tetragonal Ta$_2$Mo$_2$GeSi$_7$ (space group P4mm, #99) by PET-MAD-S 1.6 (machine-learned potential) → bulk modulus 172 GPa
tetragonal Y$_2$InPb$_5$ (space group I4/mmm, #139) by PBE → formation energy -0.32 eV/atom